α-cristobalite SiO2(101) surface with 4.9 single silanols/nm², etch step (*O)3SiF + HF(g) → (*O)2SiF2 + *OH (HF breaking the Si-O back bond; biaxially strained by -2%), 1.57 nm² cell by transition-state theory on HSE06-D3(BJ)//r2SCAN+rVV10 (remark: r2SCAN+rVV10 missed its lab check on barriers; a lower path may exist) -> log₁₀ of the barrier-crossing rate (s⁻¹ per free site) from the gas phase at 25 °C and 1 Torr -16.0, log₁₀ of the barrier-crossing rate (s⁻¹ per free site) from the gas phase at 250 °C and 1 Torr -8.1, log₁₀ of the barrier-crossing rate (s⁻¹ per free site) from the gas phase at 600 °C and 1 Torr -3.8, log10 of the elementary-step rate constant in s⁻¹ from the adsorbed state at T = 25 °C -15.9, log10 of the elementary-step rate constant in s⁻¹ from the adsorbed state at T = 250 °C -3.8, log10 of the elementary-step rate constant in s⁻¹ from the adsorbed state at T = 600 °C 2.6
Zn-Si co-doped wurtzite AlN with 16.7% Zn and 16.7% Si on the cation sites, (0001) film at -2% biaxial strain, one quasi-random Al32Zn8Si8N48 cell, uniform polarization reversal through the layered hexagonal structure by r2SCAN meta-GGA (remark: not checked against measurements) -> transition-state energy for polarization switching, relative to the initial polar state 626.3 meV per formula unit, energy difference between the reversed and initial states at fixed dopant positions 0.3 meV per formula unit, c-axis spontaneous polarization, half the polarization change on switching 146.9 μC/cm²
C on O's site with added H near the interface of amorphous HfO2 on amorphous In3GaZn2O8, 0.5 Å into the amorphous In3GaZn2O8 from interface 1 by HISS (remark: one site in one model; includes a wider rearrangement of the stack; the passivant doesn't stay bonded at the defect; not checked against measurements) -> dissociation energy for release of a free H atom, defect charge q = +4 in both initial and final states 2.22 eV, dissociation energy for release of a free H atom, defect charge q = +3 in both initial and final states 3.42 eV
Ga-Zn-O in the amorphous phase (Ga:Zn at. ratio 1:2), O atom (bonded to 1 Ga and 2 Zn; 3.38 Å from the defect) at an O vacancy (charge 0; the missing O was bonded to 1 Ga and 3 Zn; nearest metals Zn at 1.4 Å, Ga at 1.7 Å, Zn at 1.9 Å, Zn at 2.4 Å and Zn at 3.4 Å) by HSE06 on r2SCAN geometries (remark: such values missed their lab check; a learned potential made the glass) -> ¹⁷O C_Q 4.97 MHz
the gas-phase dissociation SbCl3(NMe3) → SbCl3 + NMe3 by CCSD(T)//ωB97X-D3(BJ) (remark: not checked against measurements) -> bond dissociation energy (BDE) at 0 K 0.64 eV
single titanium adatom on ruthenium (0001) subjected to 3% in-plane biaxial compression by RPBE (remark: not checked against measurements) -> hopping barrier along the easiest diffusion direction 0.333 eV
diamond (C), substitutional cobalt atom, charge 0, spin 1/2, about C2v symmetry, nucleus: Co with 4 C at 1.73 to 1.75 Å, part of the defect and with the most spin by DD-PBE0 on HSE06 geometries (remark: not checked against measurements) -> e²Qq/h (⁵⁹Co) -162 MHz
Si dangling bond backed by O_2Ge in the interface region of SiO2 on the Ge(001) substrate, 1.1 Å into the amorphous SiO2 from interface 2, total charge 0, reaction: Si• + NH3 → Si-NH2 + H by r2SCAN + harmonic transition-state theory (remark: one path at one site in one model; the bonds that change differ from those named; the released atom ends up bonded, not free; the products have a lower arrangement; only H's modes are counted; no tunnelling; not checked against measurements) -> ratio of reverse rate constants for H and D, kr(H)/kr(D), at 125 °C 1.9, ratio of reverse rate constants for H and D, kr(H)/kr(D), at 400 °C 1.6
reaction Al(dmap)Cl* → Al(dmap)* + Cl* on Al/Cu-terminated η2-CuAl(001) (axes b < c < a), dmap: 1-dimethylamino-2-propoxide by optB88-vdW//rev-vdW-DF2 (remark: this method puts whole depositions too far uphill) -> energy of reaction with all species adsorbed separately 0.16 eV
wurtzite ZnO in P63mc, Ag on Zn's site next to interstitial Zn, in its lowest form at each charge by r2SCAN meta-GGA (remark: not checked against measurements) -> minimum eigenvalue of the elastic dipole tensor P(q = +1), electron chemical potential at the VBM (positive for a defect that expands the host) 16.9 eV, intermediate principal double-force moment of the defect (elastic dipole, positive = expansive), charge +1, Fermi level at the top of the valence band 17.3 eV, largest elastic dipole eigenvalue at charge +1, Fermi energy at the valence-band maximum (positive if the lattice expands) 19.1 eV
Re2/Cu(100), lowest form found, unreacted with the surface by r2SCAN+rVV10 (remark: this method missed its lab check) -> per-atom dissociation energy of the supported cluster into isolated adatoms 1.25 eV, energy to remove one atom from the cluster as an isolated adatom 2.50 eV, energy per atom relative to the bulk metal 3.15 eV, binding energy per atom relative to free atoms (positive = bound) 4.81 eV
Cr/Mg(0001) (single adatom) by RPBE (remark: the same calculation in r2SCAN+rVV10 missed its lab check on metal adatoms) -> adatom adsorption energy, E_ads = E(slab+atom) − E(slab) − E(atom) -1.367 eV
V_Ge close to the interface between pseudomorphic Ge and Si(001), 5.1 Å into the Ge from interface 1, at a site bonded to 4 Ge by HSE06 hybrid DFT (remark: one site in one model) -> net spin magnetic moment in charge state -1 1 Bohr magnetons, minimum Ge–Ge distance across the vacancy (q = -1) 2.79 Å, largest Hirshfeld atomic magnetic moment, on Ge, in charge state -1 0.16 Bohr magnetons
the second intermediate in the aqueous cleavage of the Si-N bond of SiF3-NHSi(OH)3 (a cluster model of silicon nitride) by water, 3 further explicit waters, in pure water, associative path; at this point: adduct by ωB97M-V/SMD//B3LYP-D4 -> Wiberg bond index of the Si–N bond to the leaving group 0.75, IAO charge on the central Si atom 1.97 e, leaving-nitrogen IAO charge -1.22 e, Si-O WBO (newly formed bond) 0.64
reaction Sc(Me-amd)Cp2(g) + 4 [Al(CH3)2Cl]2(g) → Al3Sc(s) + AlCp(g) + 4 Al(CH3)Cl2(g) + 19/2 C2H4(g) + 2 HCN(g) + 5 H2(g), Me-amd: N,N'-dimethylacetamidinate by ωB97M(2) with measured sublimation enthalpies and rev-vdW-DF2's formation energy of the solid (remark: the same calculation in ωB97M-V missed its lab check) -> change in enthalpy on reaction, ΔH, at 298 K 18.48 eV
Sn substituted at the Ru position in non-crystalline Ru80P20, mean over sites by RPBE on r2SCAN geometries (remark: the same calculation in r2SCAN missed its lab check; a learned potential made the glass; some hops end in hardly any well; only 2 sites gave a value; sites were chosen for an easy hop of the host's atom) -> Q − Q_self for the vacancy hop, with Ru as the self-diffusing atom (barrier difference less binding) -0.67 eV